Simulation summary

compound	symmetry	system	functional	remark	result
tetragonal niobium trialuminide	I4/mmm	V_Al–P complex, lowest in energy of the symmetry-distinct Al sites, P coordination: 8 Al + 4 Nb, incl. vacancy formation relative to elemental Al, PH$_3$ reacting to give trapped P and free H$_2$	RPBE on rescaled r2SCAN geometries	not checked against measurements	solution energy (without zero-point energy) 0.91 eV; solution energy (with zero-point energy from r2SCAN) 0.72 eV
amorphous In-Ga-Zn oxide (In:Ga:Zn = 1:3:2)	-	Zn atom (bonded to 5 O; 3.26 Å from the defect) at an O vacancy with one H 2.1 Å away (charge -1; as H on metal; the missing O was bonded to 1 In, 1 Ga and 1 Zn; the metals nearest to the vacant site are Zn at 1.5 Å, Ga at 1.6 Å, In at 2.4 Å, Ga at 3.1 Å and Zn at 3.3 Å)	DFT (r2SCAN)	such values missed their lab check; a learned potential made the glass; the structure isn't a minimum in HSE06; metals trap two of the electrons, and in HSE06 such forms are almost never as stable as charge +1	quadrupole coupling C_Q of ⁶⁷Zn 18.2 MHz; field-gradient asymmetry η 0.80
polar orthorhombic (Pca21) HfO2 with Gd on 6.25% of the cation sites and compensating vacancies on 1.56% of the O sites	-	clamped to the polar phase's (111) plane at 0% biaxial strain, in its own lowest orientation, one quasi-random Hf30Gd2O63 cell	DFT (PBEsol)	not checked against measurements	energy relative to the polar Pca21 film 0.0 meV per formula unit
sapphire (aluminum oxide)	-	Ca$_{Al}$–Hf$_{Al}$ pair, charge +2, spin 1, about C1 symmetry, nucleus: O with 4 Al at 1.87 to 2.20 Å and 1 O at 2.14 Å, with the most spin	PBEsol on HSE06 geometries	-	isotropic ¹⁷O hyperfine coupling a -16.5 MHz; axial ¹⁷O hyperfine coupling b (A∥ = a + 2b) -33.3 MHz; quadrupole coupling eQVzz/h of ¹⁷O -6.42 MHz; net spin on the atom (in its Voronoi cell) 0.415 electrons
the gas-phase oxidative addition Co(CO)3 + CH3OH → CoH(CH3O)(CO)3	-	-	transition-state theory with Eckart tunneling on ωB97M-V//ωB97X-D3(BJ)	this method missed its lab check on rates; may be far slower at low pressure	log10 of the rate constant in cm³ molecule⁻¹ s⁻¹ (100 °C, high-pressure limit) -27.1; log10 of the rate constant in cm³ molecule⁻¹ s⁻¹ (200 °C, high-pressure limit) -24.3; log10 of the rate constant in cm³ molecule⁻¹ s⁻¹ (300 °C, high-pressure limit) -22.4; log10 of the rate constant in cm³ molecule⁻¹ s⁻¹ (400 °C, high-pressure limit) -21.0
monoclinic hafnia	-	C$_{O}$–Si$_{Hf}$ pair, charge -1, spin 1/2, on the O site with 4 Hf at a mean 2.20 Å, about C1 symmetry, nucleus: Hf with 6 O at 2.05 to 2.30 Å and 1 C at 2.51 Å, 2.51 Å from the atom with the most spin	PBEsol on HSE06 geometries	this charge is never the stable one	net spin on the atom (in its Voronoi cell) 0.019 electrons
Hf$_{0.5}$Zr$_{0.5}$O$_2$/SiO$_2$ on a (001)-oriented silicon substrate	-	interstitial H (charge -1; 1.6 Å into the amorphous Hf0.5Zr0.5O2 from the SiO2/Hf0.5Zr0.5O2 interface nearest the channel's lower face; nearest its centre are H at 0.0 Å, Hf at 1.8 Å and O at 2.4 Å) in a stack	PBEsol on HSE06 geometries	atoms' shifts narrowly missed their lab check; one small model of the interface; includes a wider rearrangement of the stack	initial-state Hf 4f binding-energy shift caused by the defect (one atom 1.8 Å from the defect's centre) -0.49 eV; initial-state O 1s binding-energy shift caused by the defect (one atom 2.4 Å from the defect's centre, the lower in value of 2 sorts there) -0.15 eV; initial-state O 1s binding-energy shift caused by the defect (one atom 2.4 Å from the defect's centre, the higher in value of 2 sorts there) -0.01 eV; initial-state Si 2p binding-energy shift caused by the defect (one atom 2.5 Å from the defect's centre) -0.09 eV; initial-state O 1s binding-energy shift caused by the defect (one atom 2.5 Å from the defect's centre, the lower in value of 2 sorts there) -0.69 eV; initial-state O 1s binding-energy shift caused by the defect (one atom 2.5 Å from the defect's centre, the higher in value of 2 sorts there) -0.18 eV
bare (111)-oriented rhodium surface	-	ordered monolayer of the thiol C11H24S (R-SH → RS* + ½ H2, R = undecyl)	optB88-vdW on rev-vdW-DF2 geometries	not checked against measurements; a small difference, which magnifies errors	reaction energy per added molecule (on going from 4.02 to 4.60 per nm², negative if favourable) -2.8 eV; reaction energy per added molecule (on going from 4.60 to 5.36 per nm², negative if favourable) -2.0 eV
aluminum nitride	-	Ga$_{Al}$–v$_{N}$ pair, charge -2, spin 1/2, about Cs symmetry, nucleus: Ga with 3 N at 2.03 to 2.06 Å, part of the defect, 2.75 Å from the atom with the most spin	PBEsol on HSE06 geometries	-	quadrupole coupling eQVzz/h of ⁶⁹Ga -27.8 MHz; net spin on the atom (in its Voronoi cell) 0.053 electrons
NiCl$_2$ + CH$_3$CH$_2$I → Ni(C$_2$H$_5$)Cl$_2$I (gas phase, oxidative addition)	-	-	transition-state theory with Eckart tunneling on ωB97M-V//ωB97X-D3(BJ)	this method missed its lab check on rates; may be far slower at low pressure; backside and radical paths weren't searched	log10 of the rate constant in cm³ molecule⁻¹ s⁻¹ (100 °C, high-pressure limit) -30.6; log10 of the rate constant in cm³ molecule⁻¹ s⁻¹ (200 °C, high-pressure limit) -27.0; log10 of the rate constant in cm³ molecule⁻¹ s⁻¹ (300 °C, high-pressure limit) -24.6; log10 of the rate constant in cm³ molecule⁻¹ s⁻¹ (400 °C, high-pressure limit) -22.9
the reaction Al(CH3)3Cl* → Al(CH3)2Cl* + CH3* on Ru(0001)	-	-	harmonic transition-state theory on r2SCAN+rVV10//rev-vdW-DF2	the same calculation in rev-vdW-DF2 missed its lab check on barriers; a bond is so stretched that an adsorbate may be little more than its pieces	log10 of the forward rate constant in s⁻¹ (200 °C) 11.7; log10 of the forward rate constant in s⁻¹ (300 °C) 11.9; log10 of the forward rate constant in s⁻¹ (400 °C) 12.0
step in which adsorbed Al(CH3)3 and adsorbed RuCl2(CO)3 react to give adsorbed Al(CH3)3Cl and adsorbed RuCl(CO)3 on Al/Ru-terminated RuAl(110)	-	-	r2SCAN+rVV10//rev-vdW-DF2	the same calculation in rev-vdW-DF2 missed its lab check; the energy of spin polarization is rev-vdW-DF2's; only an estimate, as no saddle converged; the slab's lower magnetic state isn't used	activation barrier from the separately adsorbed reactants 4.62 eV